crystal  case  theory  calculated bandgap energy [eV]
SnS2  sheet, two layers, turned 180°, S over Sn  HSEsol  2.18